DFT results

HISS + transition-state theory with r²SCAN prefactors run on O-vacancy defect in a-InGaZnO4 cooled at 3 K ps⁻¹, sample average (remark: a learned potential made the glass; not checked against measurements) finished: common logarithm of the defect's diffusion coefficient in cm² s⁻¹, charge state +2, 100 °C = -24.3, common logarithm of the defect's diffusion coefficient in cm² s⁻¹, charge state +2, 200 °C = -19.3, common logarithm of the defect's diffusion coefficient in cm² s⁻¹, charge state +2, 300 °C = -16.1, common logarithm of the defect's diffusion coefficient in cm² s⁻¹, charge state +2, 400 °C = -13.8